tetragonal Sr4Sc13Hf6In5C8O4 in I4/mmm, #139
functional: DFT-r2SCAN
volume per atom: 18.5 Å^3/atom

trigonal Zr2N2Te(01-12) surface in P-3m1, #164
functional: r2SCAN+rVV10
γ_surf: 1.06 J/m2

hexagonal AlGe2Se in P6_3/mmc, #194
functional: r2SCAN+rVV10
density ρ: 4.38 g/cm3
cohesive energy (E_coh): 4.07 eV per atom

monoclinic La6O8(O2) in C2/m, #12, (401) facet
functional: DFT-r2SCAN
γ_surf: 0.69 J/m2

monoclinic Cd2Zn2PSe2Br in Pc, #7
functional: DFT-HSE06
calculated minimum direct energy gap: 2.10 eV
calculated band gap in the presence of spin-orbit coupling: 2.03 eV

hexagonal CuAg5 in P-62m, #189
functional: DFT-r2SCAN
shear elastic modulus: 28 GPa
Young's modulus: 78 GPa

orthorhombic ZrIrP in Pnma, #62
functional: DFT-r2SCAN
E_f: -1.26 eV per atom

orthorhombic Ba16Cu7ThHfTe7O48 in Amm2, #38
functional: r2SCAN+U
density ρ: 7.00 g/cm3
ΔE vs. competing phases: 27 meV per atom